gas-phase ion-pair formation e⁻ + WCl5(OSiMe3) → WCl5⁻ + OSiMe3⁺ (rearranged) + e⁻; r2SCAN-D4//ωB97X-D3(BJ) (remark: not checked against measurements); 0 K thermochemical limit for the reaction 6.70 eV
gas-phase dissociative electron attachment e⁻ + ScH(OiPr)2 → ScH(OiPr) + OiPr⁻; r2SCAN-D4//ωB97X-D3(BJ) (remark: not checked against measurements); 0 K thermochemical limit for the reaction 3.26 eV
gas-phase dissociative ionization e⁻ + Ni(CO)2(NCMe) → Ni(CO)(NCMe)⁺ + CO + 2 e⁻, NCMe: acetonitrile; r2SCAN-D4//ωB97X-D3(BJ) (remark: not checked against measurements); 0 K thermochemical limit for the reaction 8.50 eV
gas-phase dissociative ionization e⁻ + NbF4(NEtMe) → NbF4 + NEtMe⁺ (rearranged) + 2 e⁻; B2GP-PLYP-D3(BJ)//ωB97X-D3(BJ) (remark: not checked against measurements); 0 K thermochemical limit for the reaction 8.41 eV
gas-phase ion-pair formation e⁻ + BMe2(Me-amd) → BMe(Me-amd)⁺ + CH3⁻ + e⁻, Me-amd: N,N'-dimethylacetamidinato; r2SCAN-D4//ωB97X-D3(BJ) (remark: not checked against measurements); 0 K thermochemical limit for the reaction 8.47 eV
the gas-phase dissociative electron attachment e⁻ + MoCl5(py) → MoCl4(py) + Cl⁻, py: pyridine; B2GP-PLYP-D3(BJ)//ωB97X-D3(BJ) (remark: not checked against measurements); 0 K thermochemical limit for the reaction -1.48 eV
gas-phase dissociative electron attachment e⁻ + Mo(allyl)(CO)2 → Mo(allyl)(CO)⁻ + CO; CCSD(T)//ωB97X-D3(BJ) (remark: not checked against measurements; some of this molecule's thresholds have a large triples correction; a ground state's spin is unsure); 0 K thermochemical limit for the reaction 0.68 eV
the gas-phase dissociative ionization e⁻ + MnCp(CO)(OH2) → Mn(CO)(OH2)⁺ + Cp + 2 e⁻; B2GP-PLYP-D3(BJ)//ωB97X-D3(BJ) (remark: not checked against measurements; a ground state's spin is unsure; spin-contaminated); 0 K thermochemical limit for the reaction 8.91 eV
dissociative electron attachment to the pyridine complex WOCl<sub>4</sub>(C5H5N) in the gas phase yielding WOCl<sub>3</sub>(C5H5N)⁻ and a neutral Cl atom, py: pyridine; ωB97M-V//ωB97X-D3(BJ) (remark: not checked against measurements); 0 K thermochemical limit for the reaction 0.43 eV
gas-phase dissociative electron attachment e⁻ + InMe2(NEtMe) → InMe2 + NEtMe⁻; CCSD(T)//ωB97X-D3(BJ) (remark: not checked against measurements); 0 K thermochemical limit for the reaction 2.17 eV
gas-phase dissociative ionization e⁻ + Cu(nacnac)(NCMe) → Cu(nacnac)⁺ + MeCN + 2 e⁻, NCMe: acetonitrile, nacnac: N,N'-dimethyl-2,4-pentanediiminato; ωB97M-V//ωB97X-D3(BJ) (remark: not checked against measurements); 0 K thermochemical limit for the reaction 7.48 eV
gas-phase DEA of Mn(OH)(acac) giving the Mn(OH)⁻ anion and a neutral acac radical, acac: acetylacetonato; B2GP-PLYP-D3(BJ)//ωB97X-D3(BJ) (remark: not checked against measurements); 0 K thermochemical limit for the reaction 3.64 eV
gas-phase dissociative ionization e⁻ + SiMe3(iBu) → SiMe2(iBu)⁺ + CH3 + 2 e⁻; CCSD(T)//ωB97X-D3(BJ) (remark: not checked against measurements); 0 K thermochemical limit for the reaction 9.91 eV
the gas-phase ion-pair formation e⁻ + SbMe2Ph → SbMe2⁺ + Ph⁻ + e⁻; CCSD(T)//ωB97X-D3(BJ) (remark: not checked against measurements); 0 K thermochemical limit for the reaction 9.38 eV
THF-loss channel leading to MoCl<sub>5</sub>⁻ in gas-phase DEA to MoCl<sub>5</sub>·THF, thf: tetrahydrofuran; ωB97M-V//ωB97X-D3(BJ) (remark: not checked against measurements); 0 K thermochemical limit for the reaction -3.50 eV
NiPr<sub>2</sub>⁺ (rearranged structure) + MoCl<sub>5</sub>⁻ ion-pair channel of electron collisions with MoCl<sub>5</sub>(NiPr<sub>2</sub>) in the gas phase; ωB97M-V//ωB97X-D3(BJ) (remark: not checked against measurements; far from the other functionals; spin-contaminated); 0 K thermochemical limit for the reaction 1.28 eV
gas-phase dissociative electron attachment e⁻ + SnMe3Et → SnMe3 + C2H5⁻; CCSD(T)//ωB97X-D3(BJ) (remark: not checked against measurements); 0 K thermochemical limit for the reaction 3.08 eV
the gas-phase ion-pair formation e⁻ + Mg(NEtMe)2 → Mg(NEtMe)⁻ + NEtMe⁺ (rearranged) + e⁻; PBE0-D3(BJ)//ωB97X-D3(BJ) (remark: not checked against measurements); 0 K thermochemical limit for the reaction 6.99 eV
gas-phase ion-pair formation e⁻ + P(NEtMe)2(OH) → P(NEtMe)(OH)⁻ + NEtMe⁺ (rearranged) + e⁻; r2SCAN-D4//ωB97X-D3(BJ) (remark: not checked against measurements); 0 K thermochemical limit for the reaction 7.65 eV
the gas-phase dissociative electron attachment e⁻ + AsMe2(NEtMe) → AsMe2 + NEtMe⁻; B2GP-PLYP-D3(BJ)//ωB97X-D3(BJ) (remark: not checked against measurements); 0 K thermochemical limit for the reaction 1.83 eV
gas-phase dissociative ionization e⁻ + GeMe2(CF3) → GeMe(CF3) + CH3⁺ + 2 e⁻; CCSD(T)//ωB97X-D3(BJ) (remark: not checked against measurements); 0 K thermochemical limit for the reaction 11.86 eV
gas-phase ion-pair formation e⁻ + Fe(CO)3(py) → Fe(CO)2(py)⁻ + CO⁺ + e⁻, py: pyridine; PBE0-D3(BJ)//ωB97X-D3(BJ) (remark: not checked against measurements; a ground state's spin is unsure); 0 K thermochemical limit for the reaction 14.43 eV
the gas-phase ion-pair formation e⁻ + SeMe(NEt2) → SeMe⁻ + NEt2⁺ (rearranged) + e⁻; B2GP-PLYP-D3(BJ)//ωB97X-D3(BJ) (remark: not checked against measurements); 0 K thermochemical limit for the reaction 5.41 eV
gas-phase ion-pair formation e⁻ + Se(NHMe)(NEtMe) → Se(NEtMe)⁻ + NHMe⁺ (rearranged) + e⁻; PBE0-D3(BJ)//ωB97X-D3(BJ) (remark: not checked against measurements); 0 K thermochemical limit for the reaction 6.66 eV
gas-phase dissociative electron attachment e⁻ + CoF(iPr-amd) → CoF⁻ + iPr-amd, iPr-amd: N,N'-diisopropylacetamidinato; ωB97M-V//ωB97X-D3(BJ) (remark: not checked against measurements); 0 K thermochemical limit for the reaction 2.62 eV
gas-phase ion-pair formation e⁻ + Co(vtms)(CO)2(NO) → Co(CO)2(NO)⁻ + SiMe3(vinyl)⁺ + e⁻, vtms: vinyltrimethylsilane; PBE0-D3(BJ)//ωB97X-D3(BJ) (remark: not checked against measurements); 0 K thermochemical limit for the reaction 8.29 eV
gas-phase dissociative ionization e⁻ + HfCl2(NEtMe) → HfCl2 + NEtMe⁺ (rearranged) + 2 e⁻; CCSD(T)//ωB97X-D3(BJ) (remark: not checked against measurements; spin-contaminated); 0 K thermochemical limit for the reaction 9.30 eV
gas-phase dissociative ionization e⁻ + Mg(NHMe)(NEtMe) → Mg(NEtMe)⁺ (rearranged) + NHMe + 2 e⁻; CCSD(T)//ωB97X-D3(BJ) (remark: not checked against measurements); 0 K thermochemical limit for the reaction 9.86 eV
the gas-phase dissociative ionization e⁻ + Co(CO)2(NO)(thf) → Co(CO)2(NO) + THF⁺ + 2 e⁻, thf: tetrahydrofuran; PBE0-D3(BJ)//ωB97X-D3(BJ) (remark: not checked against measurements); 0 K thermochemical limit for the reaction 9.79 eV
gas-phase ion-pair formation e⁻ + MnCp(CO)(PH3) → MnCp(PH3)⁻ (as loosely held pieces) + CO⁺ + e⁻; B2GP-PLYP-D3(BJ)//ωB97X-D3(BJ) (remark: not checked against measurements; a ground state's spin is unsure; spin-contaminated); 0 K thermochemical limit for the reaction 14.21 eV
gas-phase dissociative ionization e⁻ + Si(NH2)(NMe2)2 → Si(NH2)(NMe2) + NMe2⁺ (rearranged) + 2 e⁻; ωB97M-V//ωB97X-D3(BJ) (remark: not checked against measurements); 0 K thermochemical limit for the reaction 7.47 eV
electron-impact fragmentation of Cr(CO)<sub>5</sub>(PH<sub>3</sub>) gas into the anion Cr(CO)<sub>4</sub>(PH<sub>3</sub>)⁻ and the cation CO⁺; PBE0-D3(BJ)//ωB97X-D3(BJ) (remark: not checked against measurements); 0 K thermochemical limit for the reaction 14.12 eV